1. tetragonal Zr₄RhGa (No. 97): PBEsol smallest principal value of the phonon-limited resistivity tensor at 300 K 41.55 μΩ cm, electrical resistivity anisotropy ratio (max/min) 2.74, phonon contribution to the electrical resistivity at 77 K (Ziman formula) 13.61 μΩ cm, temperature coefficient of the phonon-limited resistivity at 300 K 0.350 % per K, Drude relaxation time at 300 K 6.6 fs, Drude plasma frequency ωp from PBEsol 3.20 eV
2. Cd2SnSiP4 (I-4): r2SCAN volumetric mass density 4.42 g cm⁻³, energy relative to competing phases 4 meV per atom, cohesive energy of the solid 3.18 eV/atom
3. rhombohedral BaSrNBr (No. 166): a calculation of effective masses (r2SCAN on HSE06's structure, without spin-orbit coupling) (remark: or more) mh* along the heaviest direction 50 m0
4. tetragonal HfZr₄C₄ (No. 87), (310) surface: r2SCAN WF 3.4 eV
5. tetragonal LiCuIn₂Te₄ (No. 82): r2SCAN's bands fitted to HSE06's (with spin-orbit coupling) input bandgap (HSE06+SOC) 1.54 eV
6. tetragonal RbTl₂Sn₂ (No. 139): r2SCAN+rVV10 formation energy from the elements -0.2 eV/atom
7. orthorhombic LaNiHg (No. 63): Meep, on r2SCAN extinction ratio of the wire grid at 248 nm 17.8 dB, transmittance of the wire-grid polariser at a wavelength of 248 nm 44 %
8. orthorhombic Na₃Pd₂O₄ (No. 63), (010) surface: r2SCAN surface energy per unit area 0.4 J/m2
9. hexagonal Sr₄Nb₂O₉ (No. 176): r2SCANh electronic contribution to the dielectric constant 3.42, lowest zone-centre optical mode frequency 50 cm-1, highest Γ-point phonon frequency including LO–TO splitting 819 cm-1
10. Nd3AgSiSe7 (P63): an optimally tuned hybrid (remark: 4f levels left out) calculated band gap 2.6 eV
11. tetragonal CuGaSiSe₄ (No. 82): HSE06 calculated band gap 2.6 eV
12. orthorhombic Bi₂₄O₃₃(PO₄)₂ (No. 16): HSE06 calculated electronic band gap Eg with SOC included 2.47 eV
13. Ni3Pt2B2 (C2/m): Meep, on r2SCAN extinction ratio of the wire grid at 365 nm 23.6 dB, transmittance of the wire-grid polariser at a wavelength of 365 nm 65 %
14. tetragonal Gd₂Cu₂Sn (No. 127): r2SCAN, with independent particles extinction coefficient k of the film at 365 nm 2.31, film refractive index at 365 nm 2.50
15. hexagonal Zr₁₀Al₃Sb₃ (No. 189), (11-22) surface: r2SCAN surface energy per unit area 1.6 J/m2
16. monoclinic Cd₃Ga₂Te₆ (No. 5): Boltzmann equation in r2SCAN fractional contribution of intermode tunnelling to κph at T = 300 K from the phonon Boltzmann equation in r2SCAN 2.22 %, max/min LTC anisotropy at 300 K (DFT-r2SCAN + BTE) 1.23, r2SCAN phonon thermal conductivity κph in the direction of poorest heat conduction at 300 K 2.39 W/(m·K), mean fractional phonon linewidth at T = 300 K from r²SCAN Boltzmann transport calculations 1.55 %, direction-averaged lattice contribution to the thermal conductivity at 300 K from Boltzmann transport theory at the r2SCAN level 2.60 W/(m·K)
17. tetragonal YCoBC (No. 129): r2SCAN largest local moment 1.32 μB, Js 0.00 T, unsigned degree of spin polarisation at EF 0.00 %, FM stabilisation energy against the most favourable competing order -16 meV per magnetic atom
18. Er2CuGe4O12 (P-1), (111) surface: r2SCAN surface energy per unit area 0.9 J/m2
19. Hg2SiSe4 (I-42m): r2SCAN+rVV10 net magnetic moment μ 0.0 μ_B/atom
20. orthorhombic Y₃HgC (No. 74): r2SCAN average volume per atom 23 Å³ per atom
21. monoclinic Ag₂CdSnSeS₃ (No. 7): r2SCAN+rVV10 calculated band gap 0.8 eV
22. TiP-type zirconium monoarsenide: r2SCAN with spin-orbit coupling band gap calculated with r2SCAN including spin-orbit coupling 0.00 eV
23. MoIr7 (Fm-3m): r2SCAN, with independent particles extinction coefficient k of the film at 193 nm 2.24, film refractive index at 193 nm 0.92, thickness for OD 3 at 193 nm 51 nm
24. hexagonal HgAs₂ (No. 194): r2SCAN formation energy from the elements 0.0 eV/atom
25. Ti5Ga3O (P63/mcm): PBEsol bulk elastic modulus 149 GPa
26. tetragonal CaRhGa₆ (No. 123): r2SCAN smallest principal value of the phonon-limited resistivity tensor at 300 K 18.71 μΩ cm
27. hexagonal CsNa₆Hg₄ (No. 187): r2SCAN, from the optical spectrum Drude plasma energy ħω_p 2.26 eV
28. Ra2MgO3 (Immm): r2SCAN+rVV10 (remark: without LO-TO splitting) highest optical phonon frequency at Γ 464 cm-1
29. Mg2SiO4 (P-3m1), (02-21) surface: r2SCAN (remark: may be polar) surface energy per unit area 1.6 J/m2
30. orthorhombic niobium(V) oxide (No. 65): MPB, on r2SCAN with the gap of HSE06 shortest anomalous-dispersion wavelength λ_min of a waveguide 766 nm
31. orthorhombic BaYCuSe₃ (No. 63): TASK calculated Eg^dir − Eg (TASK) 0.19 eV
32. tetragonal CdZnGe₂P₄ (No. 82): r2SCANh calculated direct band gap 1.97 eV, calculated electronic band gap Eg with SOC included 1.87 eV, volumetric mass density 4.40 g cm⁻³, energy relative to competing phases 12 meV per atom